| Formula | Space group | Case | Theory | Mean distance to the nearest neighbour [Å] | Distance between the film's outermost nuclei [Å] | Shortest distance between two atoms [Å] |
|---|---|---|---|---|---|---|
| ZnSnAsSb | R3m | (11-20) surface, 10.6 Å film | PBEsol | 2.547 | 9.282 | 2.400 |